Simulation summary

According to r²SCAN+rVV10, NaLiZnGa2Te5 (space group P2_12_12_1, #19) has an average surface energy of the equilibrium crystal shape of 0.40 J/m^2, a Wulff area ratio A_{hkl}/A_total for the dominant form of 36 %, a Wulff shape flatness of 1.1, an elongation of the Wulff shape of 1.09, a particle sphericity from the Wulff construction of 0.94 and an energy of formation of a 5 nm nanocrystal of -0.555 eV atom⁻¹.